We ran DFT-r2SCAN on MgVB3 in Cmcm and found that its 3d-projected electron count per V site in the occupied bands is 3.9, its occupied V 3d band centre relative to EF is -3.08 eV, its 2p-projected electron count per B site in the occupied bands is 2.8 and its occupied B 2p band centre relative to EF is -5.27 eV.
We ran r²SCAN+rVV10 shifted to the HSE06 gap on (H3O)UVO6 in P21/c and found that its energy at which direct absorption first reaches 1 per micrometre is 3.97 eV, its calculated onset–gap separation (E_onset − E_gap) is 0.04 eV, its energy at which direct absorption first reaches 10 per micrometre is 4.22 eV, its direct optical absorption coefficient α at λ = 589 nm is 0.00 per μm and its ideal solar cell efficiency η (thickness L = 0.5 μm, direct absorption) is 0.0 %.
We ran DFT-r2SCAN on hexagonal Sc3Ru3GeP2 in P-62m, hexagonal and found that its Fermi-level density of states is 0.27 per eV per atom.
When monoclinic Sr-Au-Ga compound SrAu2Ga3 in C2/m, monoclinic is calculated with DFT-r2SCAN, the electric field gradient Vzz at Sr is 3.47 ×10²¹ V/m², the ηQ(Sr) is 0.19, the abs(CQ) for Sr is 25.6 MHz and the highest Sr NQR frequency is 4.26 MHz.